First-principles data

## single Au atom on freestanding pristine monolayer 1T-ZrS2, where it lands
r²SCAN+rVV10 results
remark: the spin state depends on the k-mesh
Hirshfeld moment of Au: 0.00 μB
net spin moment: 1 μB

## Au adatom on free-standing 1L 1H-MoSe2 with a MoSe6 nanopore (one Mo and all six Se bonded to it absent), where it lands
r²SCAN+rVV10 results
remark: the spin state depends on the k-mesh
Hirshfeld moment of Au: 0.03 μB
net spin moment: 1 μB